Simulation summary

Compound & Space group & Case & Method & Calculated direct band gap [eV] \\
\hline
Ag2TeI6 & #162 & sheet, 1L & HISS+SOC & 2.248 \\
NiRb2H4(1 0 0) & #139 & 8.8-Å-thick slab & GAM & 1.188 \\